First-principles data

amorphous SiO2 with 4.1 OH per 100 Å² of surface, reaction Ru(chd)(CO)3 → Ru(chd)(CO)2* + CO (Ru(chd)(CO)3 = tricarbonyl(1,3-cyclohexadiene)ruthenium), in-plane cell area 1.45 nm², pressure of the gas 10 Pa / transition-state theory on r²SCAN+rVV10 (remark: not checked against measurements; one patch of a glass that a learned potential made; the slab has a lower form; with estimated vibrations) / Ea,des of the gaseous product at 250 °C (Arrhenius): 0.10 eV / log10 of the pre-exponential of the product desorption step in s⁻¹ at 250 °C: 13.5 / log10(k_des/s⁻¹) of the gaseous product at 250 °C: 12.5
amorphous Si3N4 with 4.3 NH2 and 4.3 NH per nm², reaction C3H7Cl2Si* + H2O → C3H8Cl2OSi + H* at a full inhibitor layer of trichloro(propyl)silane (bound by Si(nPr)Cl3 + H* → SiC3H7Cl2* + HCl; 2.6 per nm²), 1.16 nm² cell, gas at 10 Pa / transition-state theory on rev-vdW-DF2//r²SCAN+rVV10 (remark: r2SCAN+rVV10 missed its lab check on layers' densities and losses; its edge-sharing tetrahedra may be unusually reactive; one patch of a glass that a learned potential made; the slab has a lower form) / Ea,des of the gaseous product at 250 °C (Arrhenius): 0.62 eV / log10(k_des/s⁻¹) of the gaseous product at 250 °C: 12.0